First-principles data

Co segregated at the Σ5 (310)[001] symmetric tilt grain boundary in fcc Ir (replacing Ir at the most open boundary site, coverage of one solute atom per 0.94 nm²) was studied in DFT-r2SCAN (remark: this method missed its lab check), where its segregation energy from a substitutional site in bulk Ir (negative if bound) equals 0.06 eV.
An O atom (bonded to 2 Ga and 1 Zn at 1.83 to 2.04 Å) in amorphous InGaZnO4 of low density (4.75 g/cm³) (defect-free, quenched sample 4) was studied in r²SCAN with semicore states (remark: such values missed their lab check; a learned potential made the glass), where its quadrupole coupling C_Q of ¹⁷O equals -4.68 MHz.